Calculated properties

clean Cu(111) versus hydroxylated monoclinic ZrO2(-111) with bridging OH at 4.5 per nm², initial uptake of dichlorobis(cyclopentadienyl)hafnium with no inhibitor, precursor at 10 Pa / transition-state theory on optB88-vdW//r²SCAN+rVV10 (no better than guessing on published processes) (remark: r2SCAN+rVV10 missed its lab check on sticking probabilities; first steps on ideal surfaces, not a film's selectivity; the limits are for a further step that takes 1 s or no time; this approach missed its lab check on selectivity; uptake on Cu(111) may be too high) / lower bound on log10 of the ratio of uptake rates, Cu(111) to ZrO2, at 150 °C -9.2 / lower bound on log10 of the ratio of uptake rates, Cu(111) to ZrO2, at 250 °C -10.7 / lower bound on log10 of the ratio of uptake rates, Cu(111) to ZrO2, at 350 °C -9.9 / orders of magnitude by which uptake on Cu(111) is faster than on ZrO2 at 150 °C, upper limit -2.0 / orders of magnitude by which uptake on Cu(111) is faster than on ZrO2 at 250 °C, upper limit -1.3 / orders of magnitude by which uptake on Cu(111) is faster than on ZrO2 at 350 °C, upper limit -0.4